Ni$_{4}$RhSb$_{3}$Sr (Amm2) by r2SCAN meta-GGA → volume 18.3 Å^3/atom